LuSbS₃ (P2₁/m, no. 11) by r²SCAN+D4 -> vdW-corrected r2SCAN phonon thermal conductivity κ_ph in the direction of best heat conduction at room temperature 7.7 W m-1 K-1